Simulation summary

We ran PET-MAD-S 1.6 (machine-learned potential) on tetragonal hafnium niobium oxide (Hf₃NbO₈) (P-4m2) (-0.8% equibiaxial strain in (110)) and found that its cell volume per atom is 10.8 Å^3/atom.
We ran GGA-PBEsol on orthorhombic PbSiCSn (Pmn2₁) and found that its cell volume per atom is 19.9 Å^3/atom.
We ran GGA-PBE on rhombohedral Fe-Rh-Pd compound Fe₁₃Rh₆Pd₇ (R-3) and found that its cell volume per atom is 13.7 Å^3/atom.
When monoclinic GeSi₂N₄ (P2₁/m) (uniaxially strained by +0.8% along [001]) is calculated with GGA-PBE, the cell volume per atom is 11.3 Å^3/atom.